CCSD(T)//ωB97X-D3(BJ) predicts that the gas-phase dissociative electron attachment e⁻ + CHF2CN → CHF2⁻ + CN (parent molecule: difluoroacetonitrile) (remark: not checked against measurements) has a thermochemical threshold at 0 K of 4.08 eV.